Within vdW-DF, PbCd6S3Se4 (R3m) (remark: doubtful) is found to have a density of states within about 0.4 eV of the Fermi level of 0.177 states/eV per atom.
Within TM, SnGeSTe (Pm) (+3% [010] uniaxial strain, lateral dimensions fixed) is found to have a calculated band gap of 0.7 eV.